HfNbTi₂O₈ (space group C222), neutral O vacancy (next to 1 Hf and 2 Ti), 36 atoms/cell by r2SCAN meta-GGA -> electronic DOS in a window of about ±0.4 eV centered on the Fermi energy 0.362 states/eV per atom, spin polarization near the Fermi level 63.54 %, total magnetization of the cell 2.881 μB, largest atomic spin magnetic moment 0.368 μB
Au₄Ag₃Bi (space group Pmma), Li-on-Au substitution (site 1 of 2), sublattice concentration 1/16 by HSE06 hybrid DFT -> electronic DOS in a window of about ±0.4 eV centered on the Fermi energy 0.234 states/eV per atom
Fe₄AlSi₃ (space group P4/mmm), Sn-on-Al substitution, sublattice concentration 1/4 by r2SCAN+SOC -> electronic DOS in a window of about ±0.4 eV centered on the Fermi energy 0.254 states/eV per atom
Ta2NbW3Al2 (space group C2) by SCAN -> electronic DOS in a window of about ±0.4 eV centered on the Fermi energy 0.868 states/eV per atom
BaPdRhGe2 (space group I-4m2), Au substituting for Pd, 1 in 5 by SG4 -> electronic DOS in a window of about ±0.4 eV centered on the Fermi energy 0.656 states/eV per atom
MgNi2O4 (space group C2/m) by vdW-DF2 (remark: doubtful: the average over energy may be far from the value at the Fermi level itself, and can even change the other way) -> electronic DOS in a window of about ±0.4 eV centered on the Fermi energy 0.355 states/eV per atom
Cu₂PdCo₄Ni (space group P4/mmm) by DFT (PBEsol) -> electronic DOS in a window of about ±0.4 eV centered on the Fermi energy 1.208 states/eV per atom, spin polarization near the Fermi level -69.98 %, largest atomic spin magnetic moment 1.696 μB
Y8PSe4S3 (space group R-3m), neutral Se interstitial, 32-atom cell by DFT (PBEsol) -> electronic DOS in a window of about ±0.4 eV centered on the Fermi energy 0.355 states/eV per atom
RhCu3Al6 (space group P3m1), Sn substituting for Al (site 1 of 6), 1 in 18 by HSE06 hybrid DFT -> electronic DOS in a window of about ±0.4 eV centered on the Fermi energy 0.175 states/eV per atom
MgScCu2 (space group Fm-3m) by DFT (PBEsol) -> electronic DOS in a window of about ±0.4 eV centered on the Fermi energy 0.640 states/eV per atom
monoclinic BaIrO₃ (space group C2/m), Co-on-Ir substitution (site 2 of 4), sublattice concentration 1/6 by DFT (PBEsol) -> electronic DOS in a window of about ±0.4 eV centered on the Fermi energy 0.500 states/eV per atom, spin polarization near the Fermi level -15.91 %, total magnetization of the cell 3.518 μB, largest atomic spin magnetic moment 0.480 μB
NiAu₂Zn (space group P4/mmm), neutral Zn vacancy, 32 atoms/cell by HISS (remark: doubtful) -> electronic DOS in a window of about ±0.4 eV centered on the Fermi energy 0.226 states/eV per atom
CaYPt2 (space group P4/mmm), neutral Pt-on-Ca antisite, 32-atom cell by r2SCAN+SOC -> electronic DOS in a window of about ±0.4 eV centered on the Fermi energy 0.389 states/eV per atom
HfZrIrNi (space group F4̄3m) by r2SCAN meta-GGA -> electronic DOS in a window of about ±0.4 eV centered on the Fermi energy 0.810 states/eV per atom
MgYPd₄SnPb (space group C2/m) by DFT (PBEsol) -> electronic DOS in a window of about ±0.4 eV centered on the Fermi energy 0.421 states/eV per atom, energy relative to the composition-weighted average of MgYPd₄Sn₂ and MgYPd₄Pb₂ in their R3̄m forms -2.983 meV atom⁻¹
ScRhIn₅ (space group P4/mmm), neutral interstitial H atom, 28 atoms/cell by DFT (PBEsol) -> electronic DOS in a window of about ±0.4 eV centered on the Fermi energy 0.346 states/eV per atom